First-principles data

Within RPBE//rev-vdW-DF2, Cu(acac)2 adsorbed on Al-terminated θ-CuAl2(001) precovered with 5.5 C2H5 per nm² (1.83 nm² cell, acac: acetylacetonate) (remark: a rough estimate, and no saddle) is found to have an energy for the molecule to squeeze through the adlayer, with the gas-phase molecule as zero of 0.71 eV.
An In atom (bonded to 5 O at 2.04 to 2.25 Å) in amorphous InGaZnO_x (In/Ga/Zn molar ratio 2/3/1) (defect-free, quenched sample 2) was studied in r2SCAN with semicore states (remark: such values missed their lab check, which had only other elements; a learned potential made the glass), where its ¹¹⁵In quadrupolar coupling constant C_Q equals 157 MHz.
SiH₃F on Si-terminated TaSi₂(101̄2) was studied in detailed balance with unit sticking on r2SCAN+rVV10//rev-vdW-DF2 (remark: the same calculation in rev-vdW-DF2 missed its lab check on binding energies; some starts fell apart, so it may be short-lived), where its base-10 logarithm of the desorption rate constant in s⁻¹ at 200 °C equals 5.4, its base-10 logarithm of the desorption rate constant in s⁻¹ at 300 °C equals 7.3 and its base-10 logarithm of the desorption rate constant in s⁻¹ at 400 °C equals 8.7.
the POCl + O channel of gas-phase PO₂Cl dissociation was studied in r2SCAN-D4//ωB97X-D3(BJ) (remark: not checked against measurements), where its bond strength (BDE, 0 K) equals 5.03 eV.
an m-Hf₀.₅Zr₀.₅O₂ (110) slab in vacuum (P21/c, 16 cation layers) (Hf and Zr in alternate planes, bare) was studied in r2SCAN+rVV10 (remark: not checked against measurements), where its effective coordination number (ECN) in cation layer 7, counting from the face with higher E_vac equals 6.7, its effective coordination number (ECN) in cation layer 8, counting from the face with higher E_vac equals 6.7, its effective coordination number (ECN) in cation layer 9, counting from the face with higher E_vac equals 6.7, its effective coordination number (ECN) in cation layer 10, counting from the face with higher E_vac equals 6.7, its effective coordination number (ECN) in cation layer 11, counting from the face with higher E_vac equals 6.7 and its effective coordination number (ECN) in cation layer 12, counting from the face with higher E_vac equals 6.7.
cyclo[C(CH2)CHCHCHCH] adsorbed on Si-terminated HfSi(210) (axes b < c < a) was studied in detailed balance with unit sticking on RPBE//rev-vdW-DF2 (remark: the same calculation in rev-vdW-DF2 missed its lab check on binding energies), where its base-10 logarithm of the desorption rate constant in s⁻¹ at 200 °C equals 6.4, its base-10 logarithm of the desorption rate constant in s⁻¹ at 300 °C equals 8.5 and its base-10 logarithm of the desorption rate constant in s⁻¹ at 400 °C equals 10.0.
Within rev-vdW-DF2//r2SCAN+rVV10, the etch step *TiF2 + *O + HF(g) + HF(g) → *TiF2-F + *O-H + HF(g) (HF splitting its H-F bond over TiF2 and O, with a second HF as the proton's relay) on fluorinated rutile TiO2(110), with 5.2 terminal F and 5.2 bridging F per nm² (at a site where one Ti atom starts bonded to O at 1.86, O at 1.90, O at 1.90, O at 2.02, F at 1.97, F at 1.97 Å, 1.15 nm² cell) (remark: not checked against measurements; sensitive to the slab's thickness; the surface is metastable, as it has a lower form) is found to have a total adsorption energy of both molecules before reaction, negative if bound of -0.54 eV, a reaction energy from the separated reactants to the separated products of 0.61 eV and a reaction energy with products still adsorbed, relative to the separated reactants of 0.32 eV.
The recoil ejection of Al from the surface of bare Al(111) (kick along the outward normal to the Al atom, which has 9 Al-Al bonds to the surface and is outermost, 0.83 nm² cell at 0 K, one trajectory after a recoil of 4.55 eV) was studied in r2SCAN molecular dynamics, where its atomic-sphere-projected spin magnetic moment of the aluminum at 81.32 fs into the trajectory equals 0.00 μ_B and its atomic-sphere-projected spin magnetic moment of the aluminum at 102.86 fs into the trajectory equals 0.00 μ_B.
Pd-Al divacancy in Pd2Al3 [P-3m1] was studied in RPBE (remark: the same calculation in r2SCAN missed its lab check on diffusion in compounds; a lower path may exist), where its activation energy for migration within the ab plane equals 1.01 eV, its Ea for diffusion in the a–b plane, formation energy included, stoichiometric material at 300 °C equals 3.44 eV, its migration energy Em (∥ c) equals 1.31 eV and its c-axis diffusion activation energy Q, E_f + Em, stoichiometric composition at 300 °C equals 3.74 eV.
Within harmonic transition-state theory on optB88-vdW//rev-vdW-DF2, the reaction Pt(CH₂CHCH₂)(CH₂CHCH)* → Pt(CH₂CHCH₂)* + CH₂CHCH* on Si-terminated PtSi(011) (axes b < a < c) (remark: the same calculation in rev-vdW-DF2 missed its lab check on barriers; the barrier may be far too high, as the path may not begin at the reactant's lowest pose; DFT didn't follow the whole path) is found to have a lg(k_fwd/s⁻¹) at 200 °C of 4.6, a lg(k_fwd/s⁻¹) at 300 °C of 6.1, a lg(k_fwd/s⁻¹) at 400 °C of 7.1 and a base-10 logarithm of the per-site reverse rate constant in s⁻¹ at 300 °C and unit coverages of 3.0.
RuAl [Pm3̄m, no. 221] (in shear on (110) along [001], other stresses relaxed) was studied in r2SCAN (remark: not checked against measurements; run without spin, though a magnetic state lies lower at the highest stress; in r2SCAN an instability sets in before the peak), where its critical engineering shear strain at the stress peak equals 24.5 %.
Within optB88-vdW//rev-vdW-DF2, the reaction SiH3OC(CH3)(CHC(CH3)(O))* → SiH2OC(CH3)(CHC(CH3)(O))* + H* on Rh(211) (remark: not checked against measurements; a lower, chelated state may have been missed) is found to have a ΔEr (each adsorbed species calculated separately) of -1.63 eV.